Compound  System  Functional  Remark  Lattice relaxation energy in charge state -1, starting from the relaxed structure of charge state -2 [eV]  S (q = -1, from the q = -2 geometry)  Accepting-mode phonon energy ħΩ for charge state -1, along the -1/-2 configuration coordinate [meV]  Lattice relaxation energy in charge state -2, starting from the relaxed structure of charge state -1 [eV]  S (q = -2, from the q = -1 geometry)  Accepting-mode phonon energy ħΩ for charge state -2, along the -1/-2 configuration coordinate [meV]
monoclinic HfO₂  O vacancy complexed with a Si dopant on a Hf site, O site with 3 Hf ligands, mean bond length 2.08 Å, net spin moment 1 μB when the charge is -1 and 0 μB when it is -2  DD-r2SCAN  such values missed their lab check  0.85  24  28  0.77  22  26